{"compound": "CdHg3Se2STe", "space_group": "Cm", "method": "vdW-DF3-opt1", "excess enthalpy over a mechanical mixture of R3m CdHg3Se3Te and R3m CdHg3S3Te [meV per atom]": 1.810}